crystal; space group; case; functional; remark; result
reaction Mo(C6H6)2* → Mo(cyclo[CCHCHCHCHCH])(C6H6)* + H* on Mo(110) precovered with 11.4 H per nm²; -; slab cell with a surface area of 1.75 nm²; harmonic transition-state theory on r²SCAN+rVV10//rev-vdW-DF2; "the same calculation in rev-vdW-DF2 missed its lab check on clean surfaces' barriers; the barrier may be too high, as the path starts above the reactants' lowest state; may be too fast, as any rise to the separated fragments isn't counted"; "log10 of the forward rate constant in s⁻¹ at 200 °C 5.0; log10 of the forward rate constant in s⁻¹ at 300 °C 6.4; log10 of the forward rate constant in s⁻¹ at 400 °C 7.3"
the reaction Al(CH3)2Cl* → Al(CH3)2* + Cl* on Al-terminated Al3Ti(110); -; -; rev-vdW-DF2; "this method missed its lab check; only an estimate, as no saddle converged; the top lies below the separated reactants or products"; apparent activation barrier, referenced to the gas-phase reactant -1.10 eV
tungsten (W); Pm3̄n, no. 223; substitutional Ru, most stable of the symmetry-inequivalent sites; r2SCAN; -; "Bader charge on Ru -1.00 e; local magnetic moment on Ru 0.0 Bohr magnetons; relaxation volume ΔV_rel -2.8 Å3; shortest Ru-W interatomic distance 2.81 Å"
restructured amorphous Al₂O₃ surface bearing OH groups following uptake of 7.2 HF per nm²; -; 1.11 nm² slab cell; r²SCAN+rVV10; "a rebuilt layer, which a real surface needn't reach; one patch of a glass that a learned potential made"; "Q_Bader (mean, before modification) of surface O that ends up bonded to 1 added H -1.62 e; final-state mean Bader charge of surface oxygen bonded to 1 added H -1.44 e; initial mean bond distance to back-bonded Al neighbors, intact bonds, for surface O that takes up 1 added H 1.869 Å; mean O–Al back-bond length after modification, intact back bonds of surface O bonded to 1 added H 1.833 Å"
reaction of WOF₄ with HI to form WOF₃I and HF in the gas phase; -; -; transition-state theory with Eckart tunneling on ωB97M-V//ωB97X-D3(BJ); this method missed its lab check on rates; "log10 k at 100 °C (high-pressure limit, k in cm³ molecule⁻¹ s⁻¹) -22.1; log10 k at 200 °C (high-pressure limit, k in cm³ molecule⁻¹ s⁻¹) -20.2; log10 k at 300 °C (high-pressure limit, k in cm³ molecule⁻¹ s⁻¹) -18.9; log10 k at 400 °C (high-pressure limit, k in cm³ molecule⁻¹ s⁻¹) -18.0"
LuPd₂Si₂; I4/mmm, no. 139; -; PBEsol; not checked against measurements; "ħ²ω_p² (Drude, E ∥ a) 21.6 eV²; cc component of the squared intraband plasma frequency, (ħω_p,cc)² 47.2 eV²"
interstitial nitrogen at the (111) twin boundary in NiSi (MnP structure type); -; minimum-energy interstitial configuration, one solute per 1.14 nm²; r2SCAN; not checked against measurements; segregation energy relative to an interstitial site in bulk NiSi (negative = favourable) -1.10 eV
perovskite-structured BiAlO₃; -; relaxed to zero stress, R3c symmetry, referred to the pseudocubic cell with a ≤ b ≤ c; PBEsol; "not checked against measurements; the cell is polar, so this may be a frozen ferroelectric's response"; ionic polarization P_ion (nominal charges) 50.2 μC/cm²
β-silicon carbide; -; Zn substituting for Si, charge q = 0, 2S = 2; r2SCAN; rough, as its spin state depends on the k-points; "on-site spring constant k_min of zinc in the most compliant direction 6.5 eV/Å²; intermediate principal on-site spring constant k_mid of zinc 6.5 eV/Å²; on-site force constant of Zn along the stiffest direction 15.3 eV/Å²"
host In-O bond close to the interface of an amorphous Al₂O₃ film on amorphous InGaZnO₄; -; 2.0 Å into the amorphous InGaZnO4 from interface 1, total charge 0, reaction: among the atoms of In-O + HF, a step that breaks In-O, In-O, In-O, In-O, Zn-O, O-Al and O-H and forms In-O, In-O, In-F, In-O, O-Al, O-Al and O-H; r²SCAN+rVV10; "one path at one site in one model; not checked against measurements"; ΔE_rxn -0.51 eV
the reaction cyclo[C(CHCH2)CCHCHCH]* → cyclo[C(CHCH2)CCCHCH]* + H* on Ru(10-15); -; -; harmonic transition-state theory on rev-vdW-DF2; this method missed its lab check on barriers; "log10 of the forward rate constant in s⁻¹ at 200 °C 6.5; log10 of the forward rate constant in s⁻¹ at 300 °C 7.7; log10 of the forward rate constant in s⁻¹ at 400 °C 8.6; log₁₀(k_−1/s⁻¹), reverse step, per site with θ = 1 for each reacting adsorbate, T = 300 °C 6.7"
an isolated pair of neutral Y and Cd atoms; -; lowest electronic state found; scalar-relativistic r²SCAN; -; "relative energy E_rel of the second-lowest vs. the lowest electronic configuration found at 2.2 Å 0.43 eV; relative energy E_rel of the second-lowest vs. the lowest electronic configuration found at 2.4 Å 0.44 eV; relative energy E_rel of the second-lowest vs. the lowest electronic configuration found at 2.6 Å 0.11 eV; relative energy E_rel of the second-lowest vs. the lowest electronic configuration found at 2.8 Å 0.04 eV; relative energy E_rel of the second-lowest vs. the lowest electronic configuration found at 3 Å 0.17 eV"
gaseous TiCl3(StBu); -; -; PBE0-D3(BJ); -; "shortest center-to-ligand Ti-Cl distance 2.170 Å; upper end of the range of central Ti to ligand Cl distances 2.185 Å; Ti-S bond length (central atom to ligand) 2.227 Å; partial charge on the central Ti from IAO population analysis 1.13 e; QTAIM atomic charge q(Ti) at the central atom 1.99 e"
dissociative ionization of gaseous CHF₂CF₂CH₂F into CHF₂CF₂CH₂ + F⁺ + 2 e⁻ by electron impact; -; parent molecule: 1,1,2,2,3-pentafluoropropane; r²SCAN-D4//ωB97X-D3(BJ); -; 0 K thermochemical limit for the reaction 22.02 eV
half-Heusler MgCuBi; -; -; PBEsol + Boltzmann transport with electron-phonon scattering; the same calculation in r2SCAN missed its lab check on Hall coefficients for a constant mean free path; "ordinary low-field Hall coefficient RH at 295 K (negative for electrons) 0.892 ×10⁻¹⁰ m³/C; Hall mobility limited by electron-phonon scattering at T = 295 K 6.2 cm² V⁻¹ s⁻¹"
an interstitial O2 molecule in amorphous Ga2O3; -; at a site beside a void where it rests at charge 0 as a triplet O2 molecule, with O bonded to no metal, and O bonded to no metal; DD-PBE0; "a learned potential made the glass; not checked against measurements, and a related check on crystals missed; one site in one model"; defect correlation energy U_eff -0.01 eV
amorphous indium gallium zinc oxide with an atomic ratio of In:Ga:Zn = 4:1:1; -; "In atom (neighbours O at 2.14, 2.18, 2.18, 2.24 and 2.36 Å; H at 1.89 Å; nearest metal Zn at 3.14 Å; 1.89 Å from the defect) at interstitial H (charge -1; as H on metal; nearest metals In at 1.9 Å, Zn at 2.0 Å, In at 2.0 Å, Ga at 3.2 Å and In at 3.5 Å)"; HSE06 on r²SCAN geometries; "such values missed their lab check, which had only other elements; a learned potential made the glass; usually not the lowest form at this charge"; "indium-115 quadrupolar coupling C_Q -194 MHz; ηQ 0.83"
diamond cubic silicon; -; N interstitial defect, total magnetic moment 1 μB for q = 0 and 0 μB for q = -1, metastable configuration at q = 0; HSE06; -; "configuration-coordinate difference ΔQ between the q = 0 and q = -1 equilibrium geometries 1.85 amu^½ Å; maximum atomic displacement between charge states 0 and -1 0.33 Å"
amorphous InGaZnO4 (cooled at 3 K/ps); -; "Zn atom (neighbours O at 1.85, 1.91 and 2.00 Å; nearest metal Ga at 2.87 Å; 1.99 Å from the defect) at an O vacancy (charge +1; the missing O was bonded to 2 In, 1 Ga and 1 Zn; nearest metals Ga at 1.6 Å, Zn at 2.0 Å, In at 2.1 Å, In at 2.5 Å and Zn at 3.3 Å)"; HSE06 on r²SCAN geometries; "a learned potential made the glass; this form is never the stable one in HSE06"; "s-orbital spin population in the atom's PAW sphere 0.012 electrons; p-projected spin density integrated over the atomic PAW sphere 0.035 electrons; net spin of d character in the atom's projector augmented-wave sphere 0.017 electrons"
monoclinic hafnium oxide; -; As substituting for O, 3-fold Hf-coordinated O site, mean distance 2.08 Å, total magnetic moment 0 μB for q = +1 and 1 μB for q = 0; r2SCAN; "it has rearranged away from the named sites; a lower electronic state was found; one charge is never the lowest (negative U); such values missed their lab check"; "Franck–Condon shift dFC in charge state +1, from the geometry of charge state 0 1.53 eV; Huang–Rhys factor on the q = +1 potential energy surface, starting from the q = 0 structure 46; ħΩ (charge +1, +1/0 configuration coordinate) 29 meV; Franck–Condon shift dFC in charge state 0, from the geometry of charge state +1 1.69 eV; Huang–Rhys factor on the q = 0 potential energy surface, starting from the q = +1 structure 71; ħΩ (charge 0, +1/0 configuration coordinate) 21 meV"
Al2O3 on Al0.25Ga0.75N(0001); -; "N atom (bonded to 1 H at 1.02 Å and 3 Al at 1.92 to 1.93 Å; 1.1 Å into the Al0.25Ga0.75N from the interface at the N face (000-1) of Al0.25Ga0.75N) in a stack"; PBEsol ΔSCF on HSE06 geometries; "atoms' shifts narrowly missed their lab check; one small model of the interface; the glass has partly ordered"; "N 1s chemical shift from the average binding energy in the bulk-like region of the Al₀.₂₅Ga₀.₇₅N 0.63 eV; N 1s core-level shift in the initial-state approximation, referenced to the mean line inside the Al₀.₂₅Ga₀.₇₅N -0.24 eV; final-state (relaxation) component of the N 1s chemical shift referenced to the mean peak position inside the Al₀.₂₅Ga₀.₇₅N 0.87 eV"
solid Cu2(C8H18Si2)2(C2O4) (C8H18Si2 has SMILES C[Si](C)(C)C#C[Si](C)(C)C, C2O4 has SMILES O=C([O-])C(=O)[O-]); -; molecular solid crystallizing in C2/c, primitive cell containing 2 formula units; PBE0-D4//rev-vdW-DF2; the same calculation in rev-vdW-DF2 missed its lab check on differences between like compounds; "sublimation energy excluding zero-point and thermal contributions 172.5 kJ/mol; ΔH_sub(298 K) estimated as ΔE_static − 2RT 167.6 kJ/mol; D4 vdW part of the vibrationless sublimation energy 202.1 kJ/mol"
bixbyite indium oxide; Ia3̄, no. 206; Mn interstitial defect; HSE06; this charge state isn't settled; "shortest Mn–O bond length, q = +4 1.88 Å; shortest Mn–O bond length, q = +3 1.91 Å; shortest Mn–O bond length, q = +2 2.12 Å"
electron-induced dipolar dissociation of gaseous TeF₆ into F⁻ and TeF₅⁺; -; -; B2GP-PLYP-D3(BJ)//ωB97X-D3(BJ); not checked against measurements; 0 K thermochemical limit for the reaction 11.56 eV
Rh(PF₃) adsorbed on the Al/Rh termination of RhAl(110); -; -; optB88-vdW//rev-vdW-DF2; the same calculation in rev-vdW-DF2 missed its lab check; reaction energy to form it from solid rhodium and gaseous HF, PH₃ and H₂ -2.39 eV
L21 Ni₂TiIn; -; DFT-r2SCAN optimised crystal structure; r2SCAN; the lattice has imaginary phonons at 295 K in one or more functionals; "ballistic-limit conductance per cross-sectional area, current crossing the (001) plane 0.658 ×10¹⁵ S/m²; ballistic-limit conductance per cross-sectional area, current crossing the (110) plane 0.727 ×10¹⁵ S/m²; ballistic-limit conductance per cross-sectional area, current crossing the (111) plane 0.776 ×10¹⁵ S/m²"
As dangling bond with one As, one Ga and one In back-bond near the Al₂O₃/As-terminated In₀.₅Ga₀.₅As(001) interface; -; 0.9 Å beneath the top (001) surface of In₀.₅Ga₀.₅As, As-terminated, in contact with Al₂O₃, interface 1; HISS; "one site in one model; the carrier is trapped on other atoms nearby; the same calculation in HSE06 failed its lab check on Si and SiC"; (0/-1) charge transition level above the VBM of In₀.₅Ga₀.₅As 0.33 eV
gas-phase dissociation MoCpMe2⁺ → MoMe2 + Cp⁺; -; -; ωB97M-V//ωB97X-D3(BJ); "not checked against measurements; a ground state's spin is unsure"; dissociation energy D_0 5.43 eV
bare Ag(111) surface; -; ordered monolayer of the thiol C6H6S (R-SH → RS* + ½ H2, R = phenyl), coverage 4.63 molecules nm⁻², 2 per surface cell; BEEF-vdW on rev-vdW-DF2 geometries; "this kind of calculation missed its lab check; without the metal adatoms that real thiolates bind; such changes were mostly too negative"; work function shift relative to the uncoated surface -0.59 eV
amorphous indium gallium zinc oxide with an atomic ratio of In:Ga:Zn = 2:1:2; -; O atom (bonded to 2 In, 1 Ga and 1 Zn at 1.89 to 2.18 Å), defect-free, melt-quenched sample 1; LAK on r²SCAN geometries; "such values missed their lab check; a learned potential made the glass"; C_Q(¹⁷O) -1.30 MHz
CH₂NH₂(a) → CH₂NH(a) + H(a) on the Si-terminated (111) face of TiSi₂, Strukturbericht C54; -; -; harmonic transition-state theory on rev-vdW-DF2; this method missed its lab check on barriers; "log10 of the forward rate constant in s⁻¹ at 200 °C 4.1; log10 of the forward rate constant in s⁻¹ at 300 °C 5.5; log10 of the forward rate constant in s⁻¹ at 400 °C 6.6; log₁₀(k_−1/s⁻¹), reverse step, per site with θ = 1 for each reacting adsorbate, T = 300 °C 2.1"
bulk ZnF2; P42/mnm; etch reaction ZnF2(s) + CO(g) → ZnF2(CO)(g); HSE06-D3(BJ)//r²SCAN+rVV10; only r2SCAN+rVV10 has a lab check's verdict; ΔE_rxn per atom removed (overall reaction) 2.34 eV